Simulation summary

At the DFT-HSE06 level, orthorhombic Cu2ZnSiS2Se2 (Fmm2) shows a longest Zn bond length in the first coordination shell of 2.464 Å.
At the DFT-r2SCAN level, monoclinic Ba2MgCdZn2Se6 (C2/m) (biaxial ε_∥ = -1.6%, (010) plane) shows a longest Zn bond length in the first coordination shell of 2.518 Å and a lattice strain Δd/d_0 of the (010) planes of 0.990 %.
According to DFT-r2SCAN, orthorhombic ordered Mg0.75Zn0.25O (Imm2) (at 12 gigapascals) has a longest Zn bond length in the first coordination shell of 2.109 Å and a volumetric strain of -6.865 %.
According to DFT-r2SCAN, orthorhombic Ru2Cu2Zn3Cd (Fmmm) (biaxial ε_∥ = +2%, (001) plane) has a longest Zn bond length in the first coordination shell of 2.847 Å and a lattice strain Δd/d_0 of the (001) planes of -1.825 %.
According to DFT-r2SCAN, monoclinic Mg2ZnO3 (Cc) (biaxial ε_∥ = -1.2%, (001) plane) has a longest Zn bond length in the first coordination shell of 1.981 Å and a lattice strain Δd/d_0 of the (001) planes of 0.801 %.
At the DFT-r2SCAN level, monoclinic SrCaY2Au4Zn4 (C2/m) (biaxial ε_∥ = +2.4%, (001) plane) shows a longest Zn bond length in the first coordination shell of 2.642 Å and a lattice strain Δd/d_0 of the (001) planes of -2.190 %.
According to DFT-r2SCAN, Ag4Zn2InGa (Cmmm) has a longest Zn bond length in the first coordination shell of 2.959 Å.
At the DFT-r2SCAN level, orthorhombic ZnSiN2 (Pna21) (-0.5% biaxial strain in the (001) plane) shows a longest Zn bond length in the first coordination shell of 2.044 Å and a lattice strain Δd/d_0 of the (001) planes of 0.231 %.
According to DFT-r2SCAN, BaSr2Zn3O6 (C2) (at 4.5 GPa) has a longest Zn bond length in the first coordination shell of 1.996 Å and a volumetric strain of -4.380 %.
According to DFT-PBEsol, monoclinic ZnV2O6 (zinc metavanadate) (C2) (shear strain of +1.8% between the [010] and [001] directions) (remark: doubtful) has a longest Zn bond length in the first coordination shell of 1.956 Å.
At the DFT-r2SCAN level, orthorhombic MgZnSSe (Pmm2) (biaxial ε_∥ = -1%, (001) plane) shows a longest Zn bond length in the first coordination shell of 2.446 Å and a lattice strain Δd/d_0 of the (001) planes of 1.216 %.
According to DFT-HSE06, HgZnCdSe3 (Cc) (-1% uniaxial strain along [010]) has a longest Zn bond length in the first coordination shell of 2.496 Å and a mean transverse strain ε_trans of 0.330 %.
At the DFT-r2SCAN level, MgZnO2 (Cmmm) (at 1.5 GPa) shows a longest Zn bond length in the first coordination shell of 2.004 Å and a volumetric strain of -1.160 %.
According to DFT-r2SCAN, orthorhombic Y2NiZnSi2 (Pmm2) has a longest Zn bond length in the first coordination shell of 2.383 Å.
At the DFT-r2SCAN level, Ca3ZnO4 (Cmmm) (-0.8% uniaxial strain along [001]) shows a longest Zn bond length in the first coordination shell of 2.369 Å and a mean transverse strain ε_trans of 0.288 %.
At the r2SCAN+D3(BJ) level, monoclinic ZnN6 (P2_1/c) ([010] axis strained uniaxially by +1.5%) shows a longest Zn bond length in the first coordination shell of 2.033 Å and a mean transverse strain ε_trans of -0.469 %.